Simulation summary

PdSnF6 [R-3, no. 148], temperature: 300 by Boltzmann equation in the hybrid HSE06 => avg. phonon linewidth/frequency (300 K, BTE, HSE06) 4.00 %, fractional contribution of the wave-like channel to κph at room temperature (BTE, HSE06 force constants) 8.25 %
RuIr2Te6 [C2/m, no. 12], temperature: 300 by Boltzmann equation in the hybrid HSE06 => avg. phonon linewidth/frequency (300 K, BTE, HSE06) 0.25 %, fractional contribution of the wave-like channel to κph at room temperature (BTE, HSE06 force constants) 0.43 %
Ba2AgCoN2 [Pmmm, no. 47], temperature: 300 by Boltzmann equation in the hybrid HSE06 => avg. phonon linewidth/frequency (300 K, BTE, HSE06) 3.62 %, fractional contribution of the wave-like channel to κph at room temperature (BTE, HSE06 force constants) 2.88 %
pyrochlore Lu2V2O7 [Fd-3m] by Boltzmann equation in the hybrid HSE06 => avg. phonon linewidth/frequency (300 K, BTE, HSE06) 17.73 %
Si2Te [Cmcm], temperature: 300 by Boltzmann equation in the hybrid HSE06+D3 => avg. phonon linewidth/frequency (300 K, BTE, HSE06) 0.95 %, fractional contribution of the wave-like channel to κph at room temperature (BTE, HSE06 force constants) 0.59 %
AgCrO4 [P-1], temperature: 300 by Boltzmann equation in the hybrid HSE06 => avg. phonon linewidth/frequency (300 K, BTE, HSE06) 6.29 %, fractional contribution of the wave-like channel to κph at room temperature (BTE, HSE06 force constants) 23.15 %
NiFe2O4 [P4122], temperature: 300, grain: 20 by Boltzmann equation in the hybrid HSE06 => avg. phonon linewidth/frequency (300 K, BTE, HSE06) 1.42 %, fractional contribution of the wave-like channel to κph at room temperature (BTE, HSE06 force constants) 2.80 %
Zn4B6O13 [I-43m, no. 217], temperature: 300 by Boltzmann equation in the hybrid HSE06 => avg. phonon linewidth/frequency (300 K, BTE, HSE06) 0.80 %
CuHgMn2O6 [P-1, no. 2], temperature: 300, grain: 20 by Boltzmann equation in the hybrid HSE06 => avg. phonon linewidth/frequency (300 K, BTE, HSE06) 2.02 %, fractional contribution of the wave-like channel to κph at room temperature (BTE, HSE06 force constants) 11.26 %
monoclinic CuMnO2, temperature: 300 by Boltzmann equation in the hybrid HSE06 => avg. phonon linewidth/frequency (300 K, BTE, HSE06) 1.70 %, fractional contribution of the wave-like channel to κph at room temperature (BTE, HSE06 force constants) 1.00 %
Sc2SiS [I41/amd, no. 141], temperature: 300 by Boltzmann equation in the hybrid HSE06 => avg. phonon linewidth/frequency (300 K, BTE, HSE06) 0.52 %, fractional contribution of the wave-like channel to κph at room temperature (BTE, HSE06 force constants) 1.39 %
CaC2-type barium peroxide by Boltzmann equation in the hybrid HSE06 => avg. phonon linewidth/frequency (300 K, BTE, HSE06) 28.19 %